First-principles data

crystal & space group & theory & remark & result \\
\hline
Sc$_4$Zr & I4/m & DFT (r2SCAN) & - & width of hyperbolic range 0.00 eV; mean interband ε2 from 800 to 2500 nm 38 \\
ScCo$_2$P$_2$ & I4/mmm & DFT (r2SCAN) & - & quadrupole coupling size (Co) 14.6 MHz; highest NQR line (Co) 3.07 MHz; field gradient Vzz (P) 4.43 ×10²¹ V/m²; field gradient's asymmetry (P) 0.00 \\
C$_{32}$H$_{20}$Br$_4$N$_6$NiS$_4$ & P-1 & r²SCAN+rVV10 & - & electrons per atom (filled shells, H 1s) 0.6; band centre from the valence band top (filled shells, H 1s) -7.61 eV; electrons per atom (filled shells, S 3p) 4.2; band centre from the valence band top (filled shells, S 3p) -3.53 eV; electrons per atom (filled shells, Br 4p) 5.0; band centre from the valence band top (filled shells, Br 4p) -3.91 eV \\
CdBiSb & C2 & r²SCAN+rVV10 & - & absorption of a small sphere in water (400 to 700 nm) 9.4 μm²/μm³; absorption of a small sphere in water (700 to 1350 nm) 2.4 μm²/μm³ \\
Ta4Mo & I4/m & DFT (r2SCAN) & metallic, and in good metals electrons carry most of the heat & electronic thermal conductivity by Wiedemann Franz at 300 K 37 W/(m K); bulk over shear modulus 2.96; longitudinal sound speed 4.46 km/s; transverse sound speed 2.15 km/s; mean sound speed 2.42 km/s; Debye temperature 277 K; minimum lattice thermal conductivity 0.72 W/(m K) \\
La$_3$Ag$_2$Sn$_4$ & C2/m & DFT (r2SCAN) & - & plasma frequency 2.62 eV; rms Fermi velocity 4.56 ×10⁵ m/s; resistivity times mean free path 34.4 ×10⁻¹⁶ Ω m²; lowest plasma frequency 2.16 eV; highest plasma frequency 2.88 eV; resistivity times mean free path along best axis 28.4 ×10⁻¹⁶ Ω m² \\
CuPd$_2$S$_4$ & Fd-3m & DFT (r2SCAN) & - & wavelength (dip in reflectance) 420 nm; reflectance (dip in reflectance) 45 % \\
C$_{20}$H$_{13}$BrClN$_3$O & P-1 & r²SCAN+rVV10 & - & electrons per atom (filled shells, N 2p) 3.2; band centre from the valence band top (filled shells, N 2p) -4.47 eV; electrons per atom (filled shells, Br 4p) 5.0; band centre from the valence band top (filled shells, Br 4p) -2.34 eV; electrons per atom (filled shells, Cl 3p) 5.0; band centre from the valence band top (filled shells, Cl 3p) -3.50 eV \\
Y$_5$ScAg$_4$ & P4/mmm & DFT (r2SCAN) & - & log moment slope with log volume -0.04; hydrostatic bulk modulus 64.0 GPa \\
Ca2NiPt3Sb4 & P-4m2 & DFT (r2SCAN) & - & states at Fermi level with spin-orbit coupling 0.49 per eV per atom \\
LaRhGa2 & Cmmm & DFT (r2SCAN) & - & states at the Fermi level per eV per atom of its element (La 5d) 0.69; states at the Fermi level per eV per atom of its element (La 4f) 0.10; states at the Fermi level per eV per atom of its element (Rh 4d) 0.55; states at the Fermi level per eV per atom of its element (Ga 4s) 0.034; states at the Fermi level per eV per atom of its element (Ga 4p) 0.58 \\
Y$_4$SnCSb & Cmcm & DFT (r2SCAN) & - & quadrupole coupling size (Sb) 107 MHz; highest NQR line (Sb) 32.1 MHz \\